Computed values

Si(100)(2×1) with 0.5 ML NH2 and 0.5 ML H paired on each dimer, with NH2 confined to one side of the row, Cl atom (in ClH2Si; bonded to Si) of reacted SiH2Cl2 (split into ClH4NSi (with NH2 from the slab, with no bond to the surface) and Cl (on Si)), coverage 0.85 × 10¹⁴ cm⁻² by r2SCAN+rVV10 (remark: other products may be lower) -> r(Cl-Si) 2.09 angstrom, height h above the top non-H atom of the adsorbate-free slab 2.0 angstrom